According to r2SCAN+rVV10 with HSE06 band edges, monolayer α-In2Se3 (tetrahedral In down) on Re(0001) (remark: the sheet didn't stay whole; this method failed a lab check: a barrier's change between two contacts, against spectra) has a Schottky barrier height for electrons of -0.014 eV and a Schottky barrier height for holes of 1.552 eV. According to r2SCAN, the YAu/GaN(10-10) metal-semiconductor junction has an areal energy density of the interface of -0.23 J/m^2.